RPBE predicts that ordered Hf0.5Ti0.5SnO4 [Imm2] has an average volume per atom of 12.6 Å3/atom.